HSE06 on r2SCAN geometries run on amorphous InGaZnO4 of low density (5.53 g/cm³), 24 In atoms, defect-free, quenched sample 8 (remark: such values missed their lab check, which had only other elements; a learned potential made the glass) finished: mean absolute ¹¹⁵In quadrupolar coupling constant C_Q over all sites = 221 MHz, average magnitude of C_Q(¹¹⁵In) for the 13 In atoms bonded to 5 O = 243 MHz, average magnitude of C_Q(¹¹⁵In) for the 10 In atoms bonded to 6 O = 198 MHz
LAK on r2SCAN geometries run on a-InZnO (In:Zn = 1:1), 36 In atoms, melt-quench model no. 2, without defects (remark: such values missed their lab check, which had only other elements; a learned potential made the glass) finished: mean absolute ¹¹⁵In quadrupolar coupling constant C_Q over all sites = 203 MHz, average magnitude of C_Q(¹¹⁵In) for the 17 In atoms bonded to 5 O = 215 MHz, average magnitude of C_Q(¹¹⁵In) for the 17 In atoms bonded to 6 O = 184 MHz
LAK on r2SCAN geometries run on amorphous InGaZnO_x (In/Ga/Zn molar ratio 4/1/1), 48 In atoms, melt-quench model no. 2, without defects (remark: such values missed their lab check, which had only other elements; a learned potential made the glass) finished: mean absolute ¹¹⁵In quadrupolar coupling constant C_Q over all sites = 193 MHz, average magnitude of C_Q(¹¹⁵In) for the 24 In atoms bonded to 5 O = 198 MHz, average magnitude of C_Q(¹¹⁵In) for the 23 In atoms bonded to 6 O = 190 MHz